Calculated properties

Crystal, Space group, System, Theory, Ionization potential [eV], expt.
Ti3O5, "C2/m, no. 12", "(001) slab, O-terminated, with Ti beneath, from the bulk band edges", r²SCAN+U, 4.98, -
LN-type ZnTiO3, -, "(11-20) slab, terminated by half a plane of O, with half a plane of O and O beneath, from the bulk band edges", HSE06, 7.61, -
AgCuCdSiSe4, "I-4, no. 82", "(103) slab, Se-terminated, with Si beneath, from the bulk band edges", HSE06, 5.84, -
NaLuP2S6, "P-1, no. 2", "(011) slab, S-terminated, with Na beneath, from the bulk band edges", HSE06, 6.50, -
Ba8Bi4OF2, "I4/mmm, no. 139", "(101) slab, BaO-terminated, with Ba beneath, from the bulk band edges", r²SCAN+rVV10, 2.34, -
ordered Mg0.5Zn0.5Se, "R3m, no. 160", "(10-14) slab, terminated by half a plane of MgZn, with 2 Se beneath, from the bulk band edges", r²SCAN+rVV10, 6.00, -
MnTiO4, P21/c, "(010) surface, ending in 2 O over MnTi, from the bulk band edges", r²SCAN+U, 7.74, -
Na2TeO3, "P2_1/c, no. 14", "(001) slab, terminated by O (out of NaO2), with Te (out of TeO), O (out of TeO), NaO (out of NaO2), Na, Na, NaO2, TeO, TeO, NaO2 and Na beneath, from the bulk band edges", r²SCAN, 5.68, -
YAl3C3, "P6_3/mmc, no. 194", "(10-10) slab, terminated by Al2C (out of Al3C3), with AlC2 (out of Al3C3) and 2 Y beneath, from the bulk band edges", HSE06, 3.94, -
Th3P4-type Zr3N4, -, "(100) slab, terminated by half a plane of Zr, with 2 N beneath, from the bulk band edges", r²SCAN, 3.44, -
Mn2Nb2O7, "C2/m, no. 12", "(010) slab, Mn-terminated, with 2 O beneath, from the bulk band edges", HSE06, 6.60, -
Ag2MgSnSe4, "I-42m, no. 121", "(103) slab, Se-terminated, with Sn beneath, from the bulk band edges", HSE06, 5.95, -
SrIn2Se4, "Fddd, no. 70", "(010) slab, terminated by half a plane of Sr, with Se, In2Se2, Se and Sr beneath, from the bulk band edges", HSE06, 4.92, -
marcasite FeS2, "Pnnm, no. 58", "(100) slab, S-terminated, with Fe beneath, from the bulk band edges", r²SCAN, 5.88, -
NaInO2, R-3m, "(10-14) surface, ending in O over NaIn, from the bulk band edges", r²SCAN, 5.51, -
PtSnS, "Pca2_1, no. 29", "(100) slab, SnS-terminated, with Pt beneath, from the bulk band edges", r²SCAN, 5.29, -
Ag2CdGeTe3Se, "Cm, no. 8", "(010) slab, AgTe-terminated, with AgTe beneath, from the bulk band edges", HSE06, 5.71, -
half-Heusler TiRhSb, -, "(111) slab, Ti-terminated, with Rh beneath, from the bulk band edges", r²SCAN, 3.88, -
CdZnTeSe, "R3m, no. 160", "(01-18) slab, terminated by half a plane of CdSe, with ZnTe beneath, from the bulk band edges", r²SCAN+rVV10, 5.56, -
TeO3, "R-3c, no. 167", "(11-20) slab, terminated by 2 O, with O beneath, from the bulk band edges", r²SCAN, 10.36, -
La7GdO12, "I2_12_12_1, no. 24", "(101) slab, O-terminated, with La3O3 beneath, from the bulk band edges", r²SCAN, 4.42, -
rock-salt PbTe, "Fm-3m, no. 225", "(111) slab, terminated by half a plane of Pb, with Te beneath, from the bulk band edges", HSE06, 4.31, PbTe (Fm-3m): ionisation energy = 5 eV (sum of gap and electron affinity)
Gd3Y13O24, C2, "(21-1) surface, ending in 3 O over 3 O, 3 O, 3 O and Gd2Y4, from the bulk band edges", r²SCAN, 6.00, -
K2MnS2, "Ibam, no. 72", "(110) slab, K-terminated, with S beneath, from the bulk band edges", r²SCAN+rVV10, 2.48, -